Calculated properties

Q: What does scalar-relativistic r²SCAN give for an isolated neutral Cl–Cd atom pair (energetically most favorable electronic state identified)?
A: The E_HOMO at R = 1.3 Å is -4.11 eV, the E_HOMO at R = 1.4 Å is -4.31 eV, the E_HOMO at R = 1.5 Å is -4.51 eV, the E_HOMO at R = 1.6 Å is -4.70 eV, the E_HOMO at R = 1.8 Å is -5.06 eV and the E_HOMO at R = 2 Å is -5.40 eV.

Q: What does scalar-relativistic r²SCAN give for an isolated neutral Pd–Pt atom pair (energetically most favorable electronic state identified)?
A: The E_HOMO at R = 1.5 Å is -3.90 eV, the E_HOMO at R = 1.6 Å is -4.14 eV, the E_HOMO at R = 1.8 Å is -4.42 eV, the E_HOMO at R = 2 Å is -4.84 eV and the E_HOMO at R = 2.2 Å is -5.25 eV.

Task: estimate the scalar-relativistic r²SCAN result for an isolated neutral Na–Xe atom pair (energetically most favorable electronic state identified).
Answer: E_HOMO at R = 0.6 Å -2.95 eV, E_HOMO at R = 0.7 Å -2.41 eV, E_HOMO at R = 0.8 Å -2.31 eV, E_HOMO at R = 0.9 Å -2.44 eV, E_HOMO at R = 1 Å -2.48 eV and E_HOMO at R = 1.1 Å -2.50 eV

Q: What does scalar-relativistic r²SCAN give for an isolated neutral Te–I atom pair (energetically most favorable electronic state identified)?
A: The E_HOMO at R = 0.35 Å is -2.39 eV, the E_HOMO at R = 0.4 Å is -3.09 eV, the E_HOMO at R = 0.45 Å is -5.64 eV, the E_HOMO at R = 0.5 Å is -6.18 eV, the E_HOMO at R = 0.6 Å is -4.36 eV and the E_HOMO at R = 0.7 Å is -4.44 eV.

Q: What does scalar-relativistic r²SCAN give for an isolated neutral Cl–Ar atom pair (energetically most favorable electronic state identified)?
A: The E_HOMO at R = 0.15 Å is -4.97 eV, the E_HOMO at R = 0.2 Å is -4.50 eV, the E_HOMO at R = 0.25 Å is -3.38 eV, the E_HOMO at R = 0.3 Å is -2.22 eV, the E_HOMO at R = 0.35 Å is -2.25 eV and the E_HOMO at R = 0.4 Å is -2.23 eV.

Task: estimate the scalar-relativistic r²SCAN result for an isolated pair of neutral Fe and Cs atoms (lowest electronic state found).
Answer: E_HOMO at R = 0.3 Å -2.84 eV, E_HOMO at R = 0.35 Å -5.35 eV, E_HOMO at R = 0.4 Å -7.17 eV, E_HOMO at R = 0.45 Å -1.75 eV, E_HOMO at R = 0.5 Å -2.39 eV and E_HOMO at R = 0.6 Å -2.42 eV

Task: estimate the scalar-relativistic r²SCAN result for an isolated pair of neutral As and Xe atoms (lowest electronic state found).
Answer: E_HOMO at R = 2.2 Å -3.95 eV, E_HOMO at R = 2.4 Å -4.02 eV, E_HOMO at R = 2.6 Å -4.04 eV, E_HOMO at R = 2.8 Å -4.65 eV, E_HOMO at R = 3 Å -5.15 eV and E_HOMO at R = 3.25 Å -5.60 eV

Task: estimate the scalar-relativistic r²SCAN result for an isolated neutral W–Hg atom pair (energetically most favorable electronic state identified).
Answer: E_HOMO at R = 0.45 Å -4.46 eV, E_HOMO at R = 0.5 Å -3.27 eV, E_HOMO at R = 0.6 Å -3.71 eV, E_HOMO at R = 0.7 Å -4.89 eV, E_HOMO at R = 0.8 Å -4.62 eV and E_HOMO at R = 0.9 Å -4.62 eV

Task: estimate the scalar-relativistic r²SCAN result for an isolated pair of neutral Pd and Ba atoms (lowest electronic state found).
Answer: E_HOMO at R = 0.8 Å -2.76 eV, E_HOMO at R = 0.9 Å -2.77 eV, E_HOMO at R = 1 Å -3.19 eV, E_HOMO at R = 1.1 Å -3.26 eV, E_HOMO at R = 1.2 Å -3.19 eV and E_HOMO at R = 1.3 Å -3.11 eV

Task: estimate the scalar-relativistic r²SCAN result for an isolated pair of neutral Cd and Ba atoms (lowest electronic state found).
Answer: E_HOMO at R = 1.4 Å -3.27 eV, E_HOMO at R = 1.5 Å -3.21 eV, E_HOMO at R = 1.6 Å -3.14 eV, E_HOMO at R = 1.8 Å -2.96 eV, E_HOMO at R = 2 Å -2.77 eV and E_HOMO at R = 2.2 Å -2.59 eV

Task: estimate the scalar-relativistic r²SCAN result for an isolated neutral K–Zn atom pair (energetically most favorable electronic state identified).
Answer: E_HOMO at R = 0.2 Å -2.89 eV, E_HOMO at R = 0.25 Å -4.46 eV, E_HOMO at R = 0.3 Å -4.45 eV, E_HOMO at R = 0.35 Å -4.87 eV, E_HOMO at R = 0.4 Å -4.69 eV and E_HOMO at R = 0.45 Å -3.51 eV

Task: estimate the scalar-relativistic r²SCAN result for an isolated pair of neutral Cl and Sn atoms (lowest electronic state found).
Answer: E_HOMO at R = 1.2 Å -2.91 eV, E_HOMO at R = 1.3 Å -2.94 eV, E_HOMO at R = 1.4 Å -2.99 eV, E_HOMO at R = 1.5 Å -3.06 eV, E_HOMO at R = 1.6 Å -3.16 eV and E_HOMO at R = 1.8 Å -3.43 eV

Task: estimate the scalar-relativistic r²SCAN result for an isolated pair of neutral Be and Rb atoms (lowest electronic state found).
Answer: E_HOMO at R = 0.35 Å -3.30 eV, E_HOMO at R = 0.4 Å -3.25 eV, E_HOMO at R = 0.45 Å -3.26 eV, E_HOMO at R = 0.5 Å -3.31 eV, E_HOMO at R = 0.6 Å -3.35 eV and E_HOMO at R = 0.7 Å -3.10 eV

Task: estimate the scalar-relativistic r²SCAN result for an isolated neutral Zn–Ta atom pair (energetically most favorable electronic state identified).
Answer: E_HOMO at R = 0.8 Å -3.88 eV, E_HOMO at R = 0.9 Å -4.37 eV, E_HOMO at R = 1 Å -4.45 eV, E_HOMO at R = 1.1 Å -4.50 eV, E_HOMO at R = 1.2 Å -4.53 eV and E_HOMO at R = 1.3 Å -4.54 eV

Q: What does scalar-relativistic r²SCAN give for an isolated neutral Ge–In atom pair (energetically most favorable electronic state identified)?
A: The E_HOMO at R = 0.8 Å is -3.63 eV, the E_HOMO at R = 0.9 Å is -6.83 eV, the E_HOMO at R = 1 Å is -6.32 eV, the E_HOMO at R = 1.1 Å is -6.20 eV, the E_HOMO at R = 1.2 Å is -5.92 eV and the E_HOMO at R = 1.3 Å is -5.69 eV.

Task: estimate the scalar-relativistic r²SCAN result for an isolated pair of neutral Tc and In atoms (lowest electronic state found).
Answer: E_HOMO at R = 0.35 Å -4.55 eV, E_HOMO at R = 0.4 Å -4.89 eV, E_HOMO at R = 0.45 Å -4.85 eV, E_HOMO at R = 0.5 Å -4.36 eV, E_HOMO at R = 0.6 Å -5.04 eV and E_HOMO at R = 0.7 Å -4.63 eV

Task: estimate the scalar-relativistic r²SCAN result for an isolated neutral Rb–Xe atom pair (energetically most favorable electronic state identified).
Answer: E_HOMO at R = 1.3 Å -2.80 eV, E_HOMO at R = 1.4 Å -2.95 eV, E_HOMO at R = 1.5 Å -2.54 eV, E_HOMO at R = 1.6 Å -2.71 eV, E_HOMO at R = 1.8 Å -2.58 eV and E_HOMO at R = 2 Å -2.42 eV

Q: What does scalar-relativistic r²SCAN give for an isolated neutral Tc–La atom pair (energetically most favorable electronic state identified)?
A: The E_HOMO at R = 1.4 Å is -4.14 eV, the E_HOMO at R = 1.5 Å is -3.47 eV, the E_HOMO at R = 1.6 Å is -2.99 eV, the E_HOMO at R = 1.8 Å is -2.42 eV and the E_HOMO at R = 2 Å is -3.17 eV.

Q: What does scalar-relativistic r²SCAN give for an isolated neutral Ir–Pb atom pair (energetically most favorable electronic state identified)?
A: The E_HOMO at R = 0.45 Å is -3.95 eV, the E_HOMO at R = 0.5 Å is -4.12 eV, the E_HOMO at R = 0.6 Å is -1.51 eV, the E_HOMO at R = 0.7 Å is -2.20 eV, the E_HOMO at R = 0.8 Å is -2.79 eV and the E_HOMO at R = 0.9 Å is -3.77 eV.

Task: estimate the scalar-relativistic r²SCAN result for an isolated neutral Cr–Ge atom pair (energetically most favorable electronic state identified).
Answer: E_HOMO at R = 1.2 Å -3.80 eV, E_HOMO at R = 1.3 Å -4.04 eV, E_HOMO at R = 1.4 Å -4.26 eV, E_HOMO at R = 1.5 Å -4.46 eV, E_HOMO at R = 1.6 Å -4.64 eV and E_HOMO at R = 1.8 Å -4.78 eV

Task: estimate the scalar-relativistic r²SCAN result for an isolated neutral B–Ir atom pair (energetically most favorable electronic state identified).
Answer: E_HOMO at R = 1.1 Å -4.92 eV, E_HOMO at R = 1.2 Å -4.76 eV, E_HOMO at R = 1.3 Å -4.67 eV, E_HOMO at R = 1.4 Å -4.63 eV and E_HOMO at R = 1.5 Å -5.54 eV

Task: estimate the scalar-relativistic r²SCAN result for an isolated pair of neutral V and Y atoms (lowest electronic state found).
Answer: E_HOMO at R = 2 Å -3.43 eV and E_HOMO at R = 2.2 Å -2.89 eV

Q: What does scalar-relativistic r²SCAN give for an isolated neutral H–Mo atom pair (energetically most favorable electronic state identified)?
A: The E_HOMO at R = 1.2 Å is -4.65 eV, the E_HOMO at R = 1.3 Å is -4.75 eV and the E_HOMO at R = 1.4 Å is -4.84 eV.

Task: estimate the scalar-relativistic r²SCAN result for an isolated neutral Ca–Tl atom pair (energetically most favorable electronic state identified).
Answer: E_HOMO at R = 1.3 Å -3.07 eV, E_HOMO at R = 1.4 Å -3.52 eV, E_HOMO at R = 1.5 Å -3.56 eV, E_HOMO at R = 1.6 Å -3.58 eV, E_HOMO at R = 1.8 Å -3.61 eV and E_HOMO at R = 2 Å -3.68 eV

Task: estimate the scalar-relativistic r²SCAN result for an isolated pair of neutral He and Mg atoms (lowest electronic state found).
Answer: E_HOMO at R = 1.2 Å -3.92 eV, E_HOMO at R = 1.3 Å -3.93 eV, E_HOMO at R = 1.4 Å -3.96 eV, E_HOMO at R = 1.5 Å -4.00 eV, E_HOMO at R = 1.6 Å -4.05 eV and E_HOMO at R = 1.8 Å -4.18 eV

Task: estimate the scalar-relativistic r²SCAN result for an isolated neutral Tc–Hg atom pair (energetically most favorable electronic state identified).
Answer: E_HOMO at R = 0.4 Å -3.36 eV, E_HOMO at R = 0.45 Å -3.62 eV, E_HOMO at R = 0.5 Å -4.49 eV, E_HOMO at R = 0.6 Å -4.40 eV, E_HOMO at R = 0.7 Å -4.21 eV and E_HOMO at R = 0.8 Å -4.26 eV

Q: What does scalar-relativistic r²SCAN give for an isolated pair of neutral Ga and Tc atoms (lowest electronic state found)?
A: The E_HOMO at R = 1.3 Å is -4.10 eV, the E_HOMO at R = 1.4 Å is -3.49 eV, the E_HOMO at R = 1.5 Å is -4.00 eV, the E_HOMO at R = 1.6 Å is -4.13 eV, the E_HOMO at R = 1.8 Å is -4.37 eV and the E_HOMO at R = 2 Å is -4.56 eV.

Task: estimate the scalar-relativistic r²SCAN result for an isolated neutral Se–Sn atom pair (energetically most favorable electronic state identified).
Answer: E_HOMO at R = 0.7 Å -2.35 eV, E_HOMO at R = 0.8 Å -2.49 eV, E_HOMO at R = 0.9 Å -2.81 eV, E_HOMO at R = 1 Å -3.22 eV, E_HOMO at R = 1.1 Å -3.62 eV and E_HOMO at R = 1.2 Å -3.99 eV

Q: What does scalar-relativistic r²SCAN give for an isolated neutral P–Cl atom pair (energetically most favorable electronic state identified)?
A: The E_HOMO at R = 1 Å is -3.29 eV, the E_HOMO at R = 1.1 Å is -3.43 eV, the E_HOMO at R = 1.2 Å is -3.66 eV, the E_HOMO at R = 1.3 Å is -3.93 eV, the E_HOMO at R = 1.4 Å is -4.23 eV and the E_HOMO at R = 1.5 Å is -4.54 eV.

Q: What does scalar-relativistic r²SCAN give for an isolated neutral Al–Ba atom pair (energetically most favorable electronic state identified)?
A: The E_HOMO at R = 1.2 Å is -3.22 eV, the E_HOMO at R = 1.3 Å is -3.06 eV, the E_HOMO at R = 1.4 Å is -3.06 eV, the E_HOMO at R = 1.5 Å is -3.04 eV, the E_HOMO at R = 1.6 Å is -3.01 eV and the E_HOMO at R = 1.8 Å is -2.86 eV.

Task: estimate the scalar-relativistic r²SCAN result for an isolated neutral Na–Fe atom pair (energetically most favorable electronic state identified).
Answer: E_HOMO at R = 1 Å -2.97 eV, E_HOMO at R = 1.1 Å -2.71 eV, E_HOMO at R = 1.2 Å -2.85 eV, E_HOMO at R = 1.3 Å -2.86 eV, E_HOMO at R = 1.4 Å -3.69 eV and E_HOMO at R = 1.5 Å -3.67 eV

Task: estimate the scalar-relativistic r²SCAN result for an isolated pair of neutral Kr and Ag atoms (lowest electronic state found).
Answer: E_HOMO at R = 1.3 Å -3.42 eV, E_HOMO at R = 1.4 Å -3.50 eV, E_HOMO at R = 1.5 Å -3.56 eV, E_HOMO at R = 1.6 Å -3.60 eV, E_HOMO at R = 1.8 Å -3.68 eV and E_HOMO at R = 2 Å -3.79 eV